Simulation summary

Within r2SCAN on r2SCAN+rVV10 geometries, a surface O atom (bonded to H and Hf, and to Zr of the adsorbate; 0.1 Å below the adsorbate-free surface's top heavy atom) beside the adsorbed product of the step O-H* + Zr(NMe2)4 → O-Zr(NMe2)3* + HNMe2 on hydroxylated m-HfO2(-111) termination (per nm²: 2.3 terminal OH, 2.3 μ-OH, 2.3 H2O) (adsorbed at a surface density of 0.76 × 10¹⁴ per cm²) (remark: the product may have lower forms) is found to have a Q_Bader of O (ground state) of -1.33 e and a Bader charge on O in the core-hole state, including the charge of the hole of -1.00 e.
Within PBEsol ΔSCF on r2SCAN+rVV10 geometries, a surface Ga atom (bonded to 3 O, and to O of the adsorbate; 0.2 Å below the adsorbate-free surface's top heavy atom; one of 2 alike) beside intact adsorbed Mo(CO)6 on bare β-Ga2O3 (010) surface (adsorbed at a surface density of 0.73 × 10¹⁴ per cm²) (remark: its lab check passed, but had no case like this; the surface is metastable, as it has a lower form; its calibration, in a metal, may not carry over) is found to have a Ga 2p3/2 binding energy (referenced to the vacuum level of the adsorbate-free surface, calibrated to one measured line) of 1122.91 eV.
InAlP2, P-4m2 phase, with 1.56% of P replaced by Se (3.4 × 10^20 cm^-3) (ordered alloy phase, periodic dopants in the neutral charge state, undoped r2SCAN lattice vectors, spin-orbit effects omitted) was studied in LAK on r2SCAN geometries (remark: not checked against measurements; the sampled k-points may miss some valleys), where its EF − E_CBM of the pure host at equal electron concentration with a homogeneous compensating background charge equals 0.171 eV.
Within TASK on r2SCAN geometries, GaP (space group F-43m) doped with O to 1.5×10²¹ cm⁻³ (6.25% substitution of P) (neutral dopants on a regular lattice, r2SCAN cell of the dopant-free crystal, SOC off) (remark: not checked against measurements) is found to have a valence-band shift ΔEv relative to the undoped crystal, aligned at the host cores of -0.160 eV, an unfolded weight at the valence band edge Ev of 88 %, an O character of the VBM of 1.9 %, a VB edge exchange splitting (minority spin minus majority spin) of 0.022 eV, a shift of the conduction band minimum on doping, referenced to the host atomic cores of 0.089 eV and a Bloch character retained by the conduction band edge of 84 %.
An O atom (neighbours Zn at 1.82 Å (which has 3 O), In at 2.09 Å (5 O), In at 2.10 Å (5 O)) in amorphous indium gallium zinc oxide with an atomic ratio of In:Ga:Zn = 5:1:6 (melt-quench model no. 5, without defects, 1 eV smearing, energy calibration from the experimental ZnO peak position) was studied in r2SCAN with half a core hole (remark: such values missed their lab check; a learned potential made the glass), where its O K-edge absorption threshold (taken at a cross-section of 0.25 Mb) equals 531.28 eV, its centre of gravity of the oxygen K-edge X-ray absorption spectrum over 528–548 eV equals 538.80 eV, its O K-edge XAS peak position (1st of 3 peaks) equals 533.8 eV, its energy of the 2nd of 3 peaks in the O K-edge XANES equals 538.6 eV and its energy position of peak 3 of 3 in the O K-edge absorption spectrum equals 543.8 eV.
H-adsorbed Mo(100) (θ = 20.2 H/nm², initially adsorbate-free surface) (0.79 nm² supercell) was studied in RPBE//r2SCAN+rVV10 (remark: r2SCAN+rVV10 missed its lab check on level shifts; r2SCAN+rVV10's magnetism here may be an artefact), where its work function (WF) equals 5.17 eV and its modification-induced work function change, ΔΦ equals 1.26 eV.
Within PBEsol on r2SCAN geometries, vacancy-mediated migration of nickel in Mo3Si in Pm-3n (substituting for Mo, as a complex with a vacant Mo site) (remark: not checked against measurements) is found to have a solute–vacancy binding energy (positive = attractive) of 0.39 eV.
Within ωB97M-V/C-PCM//B3LYP-D4, aqueous-phase Si–N bond breaking by H3PO4 in silicon nitride modeled by the Si(NH2)2(OH)-NHSiH3 cluster (associative alternative to the lowest reaction path identified, at 1 M etchant with 6 more explicit waters) (remark: this method missed its lab check; rough, as a constrained structure stands in for a saddle; ωB97M-V's Si-N barriers are far below those from measured etch rates) is found to have an overall free-energy barrier ΔG‡ (25 °C, largest climb from the reactants or any earlier minimum) of 80.4 kJ mol⁻¹.
Within RPBE//r2SCAN+rVV10, the etch step (*Ge)(*GeH)Ge(OH)2 + H2O(g) + H2O(g) → (*GeH)Ge(OH)3 + *GeH + H2O(g) (H2O breaking the Ge-Ge back bond, with a second H2O as the proton's relay; once the site has reacted with 1 H2O) on H-Ge(110) surface with each top Ge atom singly terminated (cell area 1.36 nm²) (remark: r2SCAN+rVV10 missed its lab check on barriers) is found to have an intrinsic activation barrier (referenced to the adsorbed reactants) of 0.82 eV, a TS energy relative to isolated reactants of 0.40 eV and an Ea,rev (from adsorbed products) of 0.68 eV.
The As primary knock-on atom (PKA) in AlAs in F-43m (single 18.8 eV recoil along [0.32 -0.48 1] in a 144-atom cell at 0 K, 4-fold Al coordination, launched 26° from the vector to a bonded neighbour, initial line of flight passing 1.1 Å from the Al atom 2.2 Å ahead) was studied in r2SCAN molecular dynamics, where its kinetic energy of the primary knock-on atom at 676.29 fs equals 0.75 eV and its kinetic energy of the primary knock-on atom at 1012.3 fs equals 0.05 eV.
Within r2SCAN, an O atom (bonded to 3 In; to 4 In without the defect; 3.48 Å from the defect) at interstitial H (charge +1; as a hydroxyl; nearest metals In at 2.4 Å, In at 2.7 Å, In at 2.7 Å, In at 2.8 Å and In at 2.8 Å) in amorphous In2O3 (remark: not checked against measurements; a learned potential made the glass; without the cell's charged background, about 0.2 eV higher per unit of positive charge; with the core hole its sign may differ) is found to have an O 1s XPS binding energy shift (initial-state approximation) referenced to the mean of all O sites in the defect-free film of -0.28 eV and an initial-state contribution to the O 1s binding energy shift, referenced to the same atom with no defect present of 0.11 eV.
Within HSE06 on r2SCAN geometries, an O atom (bonded to 4 In; 3.30 Å from the defect) at interstitial H (charge -1; as a hydroxyl; nearest metals Ga at 2.4 Å, In at 2.7 Å, In at 2.7 Å, In at 2.9 Å and In at 3.1 Å) in amorphous indium gallium zinc oxide with an atomic ratio of In:Ga:Zn = 4:1:1 (remark: such values missed their lab check; a learned potential made the glass; metals trap two of the electrons, and in HSE06 such forms are almost never as stable as charge +1; includes a lasting rearrangement of the glass) is found to have a C_Q(¹⁷O) of -2.01 MHz.